First-principles data

We ran r²SCAN on Ca2Ga2GeO7 (P21) and found that its ρ_calc is 4.15 g/cm³, its energy relative to competing phases is 25 meV/atom and its cohesive energy (E_coh) is 5.26 eV/atom.

When orthorhombic lanthanum vanadite is calculated with r²SCAN, the ρ_calc is 6.56 g/cm³ and the cohesive energy (E_coh) is 6.71 eV/atom.

We ran HSE on samarium gallium garnet (Sm3Ga5O12) and found that its ρ_calc is 6.86 g/cm³ and its energy relative to competing phases is -51 meV/atom. In the lab, Sm3Ga5O12 (Ia-3d) shows a density of 6.857 g/cm³ (garnet, cubic, 293 K, X-ray).

We ran r²SCAN on Dy2ScNbO7 (Imma) and found that its ρ_calc is 6.93 g/cm³ and its energy relative to competing phases is 49 meV/atom.

When Sr4Nb3O10 (I4/mmm) is calculated with r2SCAN+rVV10, the ρ_calc is 5.65 g/cm³, the energy relative to competing phases is 8 meV/atom, the cohesive energy (E_coh) is 6.47 eV/atom and the electronic DOS g(EF) is 0.24 per eV per atom.

When ZnSiSb2 (I-42d) is calculated with r2SCAN+rVV10, the ρ_calc is 5.16 g/cm³, the energy relative to competing phases is 40 meV/atom and the cohesive energy (E_coh) is 3.02 eV/atom.

When Hf24ZrGe7O64 (P-42m) is calculated with r²SCAN, the ρ_calc is 9.41 g/cm³, the energy relative to competing phases is 21 meV/atom and the cohesive energy (E_coh) is 7.18 eV/atom.

When orthorhombic MoRuP is calculated with r2SCAN+rVV10, the ρ_calc is 9.42 g/cm³, the energy relative to competing phases is -43 meV/atom, the cohesive energy (E_coh) is 5.99 eV/atom and the electronic DOS g(EF) is 0.41 per eV per atom.